We ran hybrid DFT (HSE06) on Bi replacing Te in ordered BeSe0.5Te0.5 [I-42d] (1-in-16 replacement) and found that its theoretical largest eigenvalue gap in the neighborhood of the Fermi level is 1.771 eV, its theoretical electronic gap between occupied and empty levels is 0.678 eV, its total magnetization of the cell is 1 μB and its maximum atom-resolved spin moment is 0.290 μB.
We ran DFT (r2SCAN) on Cd substituting for Al in MgAg6Al [P4/mmm] (1 in 4) and found that its DOS within ~0.4 eV of EF is 0.274 states/eV per atom.
When a neutral In interstitial in Hf4InGa [P4/mcc] (24-atom cell) is calculated with DFT (r2SCAN), the DOS within ~0.4 eV of EF is 0.710 states/eV per atom.
When La2Ti2SiO9 [C2/m] is calculated with DFT (PBEsol), the ΔEf is -3.3 eV atom⁻¹.
When the (110) surface of Cu2SnSSe2 [Cmc21] (5.9 Å film) is calculated with DFT (PBEsol), the E_vac − E_CBM is 4.6 eV.
We ran HSE03 on Sr4BiP2 [I-42d] and found that its elastic stiffness coefficient c33 is 79.82 GPa, its elastic stiffness coefficient c44 is 9.49 GPa and its Hill-averaged Poisson ratio is 0.340.
When PbSi4Ge4C [P1] is calculated with DFT (PBEsol), the volume per atom is 20 A^3/atom.
When Co substituting for Fe in Nb2Fe [I4/mcm] (1 in 8) is calculated with hybrid DFT (HSE06), the substitution energy E_sub is -1.1 eV.